Simulation summary

With r²SCAN, we obtain for the (11-20) surface plane of Ta2W3Mo4 (space group P-3m1) (6.7 Å film) a surface energy γ of 3.32 J/m^2.